O-Ru(cymene)(chd·H)*-decorated amorphous SiO2 (4.1 OH per nm²), made by O-H* + Ru(cymene)(chd) → O-Ru(cymene)(chd·H)*, reaction Ru(cymene)(chd·H)* + H2 → Ru(chd·H)(H2)* + cymene (with further changes of bonds), 10 Pa gas pressure, 1.45 nm² cell by transition-state theory on r2SCAN+rVV10 (remark: not checked against measurements; a lower path may exist; one patch of a glass that a learned potential made; other bonds change too; the precursor's own reaction is doubtful; the saddle covers only part of the step; the slab has a lower form; with estimated vibrations) → common logarithm of the net per-site reaction rate in s⁻¹ at 150 °C, competition from other reactions ignored -10.1, common logarithm of the net per-site reaction rate in s⁻¹ at 250 °C, competition from other reactions ignored -7.3, common logarithm of the net per-site reaction rate in s⁻¹ at 350 °C, competition from other reactions ignored -5.4, common logarithm of the net per-site reaction rate in s⁻¹ at 450 °C, competition from other reactions ignored -4.0
clean TiN(100), reaction C5H13O2Si* + H2O → C5H14O3Si + H* at a full inhibitor layer of trimethoxy(propyl)silane (bound by Si(nPr)(OMe)3 → SiC5H13O2* + CH3O*; 1.7 per nm²), 10 Pa gas pressure, 1.78 nm² cell by transition-state theory on optB88-vdW//r2SCAN+rVV10 (remark: r2SCAN+rVV10 missed its lab check on layers' densities and losses; its electronic state is in doubt; other bonds change too) → common logarithm of the net per-site reaction rate in s⁻¹ at 150 °C, competition from other reactions ignored -11.6, common logarithm of the net per-site reaction rate in s⁻¹ at 250 °C, competition from other reactions ignored -9.2, common logarithm of the net per-site reaction rate in s⁻¹ at 350 °C, competition from other reactions ignored -7.6, common logarithm of the net per-site reaction rate in s⁻¹ at 450 °C, competition from other reactions ignored -6.4
bare Cu(111) slab, reaction HfCp(OMe)3 → Hf(C5H5)(OMe)2* + OMe* (HfCp(OMe)3 = (cyclopentadienyl)trimethoxohafnium) at a full inhibitor layer of aniline (bound by aniline → C6H6N* + ½ H2; 5.4 per nm²), 10 Pa gas pressure, 1.48 nm² cell by transition-state theory on rev-vdW-DF2//r2SCAN+rVV10 (remark: not checked against measurements; a structure isn't fully relaxed; a surface atom is drawn up, over an unknown barrier; from a constrained structure, not a true saddle; the final products' energy is unknown; with estimated vibrations) → common logarithm of the net per-site reaction rate in s⁻¹ at 150 °C, competition from other reactions ignored -36.4, common logarithm of the net per-site reaction rate in s⁻¹ at 250 °C, competition from other reactions ignored -30.2, common logarithm of the net per-site reaction rate in s⁻¹ at 350 °C, competition from other reactions ignored -26.0
bare W(110) slab, reaction C6H6N* + H2 → aniline + H* at a full inhibitor layer of aniline (bound by aniline → C6H6N* + ½ H2; 2.7 per nm²), 10 Pa gas pressure, 1.48 nm² cell by transition-state theory on rev-vdW-DF2//r2SCAN+rVV10 (remark: r2SCAN+rVV10 missed its lab check on layers' densities and losses; the loss may only thin the layer) → common logarithm of the net per-site reaction rate in s⁻¹ at 150 °C, competition from other reactions ignored -19.5, common logarithm of the net per-site reaction rate in s⁻¹ at 250 °C, competition from other reactions ignored -12.0, common logarithm of the net per-site reaction rate in s⁻¹ at 350 °C, competition from other reactions ignored -7.7, common logarithm of the net per-site reaction rate in s⁻¹ at 450 °C, competition from other reactions ignored -5.4
bare Co(0001) slab, reaction Mo(PhEt)2 → Mo(PhEt)* + PhEt* (Mo(PhEt)2 = bis(ethylbenzene)molybdenum), 10 Pa gas pressure, 1.47 nm² cell by transition-state theory on rev-vdW-DF2//r2SCAN+rVV10 (remark: this method missed its lab check on sticking probabilities; a structure isn't fully relaxed; crowded by its periodic images; from a constrained structure, not a true saddle; the adsorbed molecule has a nearly broken bond; with estimated vibrations) → common logarithm of the net per-site reaction rate in s⁻¹ at 150 °C, competition from other reactions ignored 4.2, common logarithm of the net per-site reaction rate in s⁻¹ at 250 °C, competition from other reactions ignored 4.1, common logarithm of the net per-site reaction rate in s⁻¹ at 350 °C, competition from other reactions ignored 4.1, common logarithm of the net per-site reaction rate in s⁻¹ at 450 °C, competition from other reactions ignored 4.0
amorphous HfO2 surface with an OH density of 6.7 nm⁻², reaction O-H* + Hf(NO3)4 → O-Hf(NO3)3* + HNO3 at a full inhibitor layer of butanethiol (bound by BuSH + OH* → C4H9S* + H2O; 3.3 per nm²), less one molecule per cell,, 10 Pa gas pressure, 1.19 nm² cell by transition-state theory on optB88-vdW//r2SCAN+rVV10 (remark: not checked against measurements; a higher saddle may lie on the way; an unconfirmed saddle; one patch of a glass that a learned potential made; with estimated vibrations) → common logarithm of the net per-site reaction rate in s⁻¹ at 150 °C, competition from other reactions ignored 4.1, common logarithm of the net per-site reaction rate in s⁻¹ at 250 °C, competition from other reactions ignored 4.0, common logarithm of the net per-site reaction rate in s⁻¹ at 350 °C, competition from other reactions ignored 4.0
bare Ru(0001), reaction Ru(EtCp)2 → C14H17Ru* + H* (by C-H scission; Ru(EtCp)2 = bis(ethylcyclopentadienyl)ruthenium) at a full inhibitor layer of acetone (bound by acetone → C3H5O* + ½ H2; 4.4 per nm²), 1.57 nm² cell, gas at 10 Pa by transition-state theory on rev-vdW-DF2//r2SCAN+rVV10 (remark: not checked against measurements; a spectator ligand has slipped on or left its metal; an unconfirmed saddle; assumes that the H is carried off; the inhibitors move aside, over an unknown barrier; with estimated vibrations) → common logarithm of the net per-site reaction rate in s⁻¹ at 150 °C, competition from other reactions ignored -26.5, common logarithm of the net per-site reaction rate in s⁻¹ at 250 °C, competition from other reactions ignored -21.8, common logarithm of the net per-site reaction rate in s⁻¹ at 350 °C, competition from other reactions ignored -18.5
silicon (100) surface, 2×1 dimer reconstruction, with one chlorine atom on each dimer atom, reaction Cl* + Si3H8 → H* + SiH(SiH3)2Cl, 10 Pa gas pressure, 1.18 nm² cell by transition-state theory on HSE06-D3(BJ)//r2SCAN+rVV10 (remark: r2SCAN+rVV10 missed its lab check on sticking probabilities; with estimated vibrations) → common logarithm of the net per-site reaction rate in s⁻¹ at 150 °C, competition from other reactions ignored -15.5, common logarithm of the net per-site reaction rate in s⁻¹ at 250 °C, competition from other reactions ignored -12.7, common logarithm of the net per-site reaction rate in s⁻¹ at 350 °C, competition from other reactions ignored -10.7, common logarithm of the net per-site reaction rate in s⁻¹ at 450 °C, competition from other reactions ignored -9.3
OH-terminated wurtzite ZnO(0001) with a bridging hydroxyl density of 5.6 nm⁻², reaction O-[C3H9Si]* + Hf(NMe2)4 → O-Hf(NMe2)3* + [C3H9Si]NMe2 (Hf(NMe2)4 = tetrakis(dimethylamido)hafnium) at a full inhibitor layer of (dimethylamino)trimethylsilane (bound by SiMe3(NMe2) + H* → SiC3H9* + C2H7N; 2.8 per nm²), 10 Pa gas pressure, 1.44 nm² cell by transition-state theory on HSE06-D3(BJ)//r2SCAN+rVV10 (remark: not checked against measurements; a higher saddle may lie on the way; from a constrained structure, not a true saddle; the polar slab has an unscreened field; the separated products may be too high; with estimated vibrations) → common logarithm of the net per-site reaction rate in s⁻¹ at 150 °C, competition from other reactions ignored -38.0, common logarithm of the net per-site reaction rate in s⁻¹ at 250 °C, competition from other reactions ignored -32.2, common logarithm of the net per-site reaction rate in s⁻¹ at 350 °C, competition from other reactions ignored -28.3
hydroxylated hexagonal La2O3(0001) slab with a surface OH concentration of 10.0 nm⁻², reaction C4H9S* + H* → BuSH at a full inhibitor layer of butanethiol (bound by BuSH + OH* → C4H9S* + H2O; 5.8 per nm²), lateral cell area: 1.20 nm² by transition-state theory on rev-vdW-DF2//r2SCAN+rVV10 (remark: r2SCAN+rVV10 missed its lab check on layers' densities and losses; the loss may only thin the layer; the slab has a lower form; the surface has many forms, and lower ones may exist) → common logarithm of the net per-site reaction rate in s⁻¹ at 150 °C, competition from other reactions ignored 5.1, common logarithm of the net per-site reaction rate in s⁻¹ at 250 °C, competition from other reactions ignored 7.2, common logarithm of the net per-site reaction rate in s⁻¹ at 350 °C, competition from other reactions ignored 8.3, common logarithm of the net per-site reaction rate in s⁻¹ at 450 °C, competition from other reactions ignored 8.9
Si0.5Ge0.5(100) with OH on each dimer's Si and H on its Ge, on alternate sides of the row, reaction Ge-H* + Hf(NMe2)4 → Ge-Hf(NMe2)3* + HNMe2 (Hf(NMe2)4 = tetrakis(dimethylamido)hafnium), 10 Pa gas pressure, 1.22 nm² cell by transition-state theory on ωB97M-V//r2SCAN+rVV10 (remark: r2SCAN+rVV10 missed its lab check on sticking probabilities; one random arrangement of the alloy; with estimated vibrations) → common logarithm of the net per-site reaction rate in s⁻¹ at 150 °C, competition from other reactions ignored -4.0, common logarithm of the net per-site reaction rate in s⁻¹ at 250 °C, competition from other reactions ignored -4.5, common logarithm of the net per-site reaction rate in s⁻¹ at 350 °C, competition from other reactions ignored -4.8, common logarithm of the net per-site reaction rate in s⁻¹ at 450 °C, competition from other reactions ignored -5.0
AlN(0001), with NH2 on three in four of the top Al atoms and NH3 on the rest, carrying the product of N-H* + MoO2(acac)2 → N-MoO(OH)(acac)2*, reaction MoO(OH)(acac)2* + H2 → (MoO(OH)(acac)2·H2)* (with its H-H bond parted), 1.00 nm² cell, gas at 10 Pa by transition-state theory on optB88-vdW//r2SCAN+rVV10 (remark: not checked against measurements; its electronic state is in doubt; the path was followed in a higher electronic state; the polar slab has an unscreened field; the precursor's own reaction is doubtful; the product can fall back, so it assumes a further step that takes 1 s; the reference surface relaxed to a lower form; with estimated vibrations) → common logarithm of the net per-site reaction rate in s⁻¹ at 150 °C, competition from other reactions ignored -15.0, common logarithm of the net per-site reaction rate in s⁻¹ at 250 °C, competition from other reactions ignored -13.3, common logarithm of the net per-site reaction rate in s⁻¹ at 350 °C, competition from other reactions ignored -12.8, common logarithm of the net per-site reaction rate in s⁻¹ at 450 °C, competition from other reactions ignored -12.4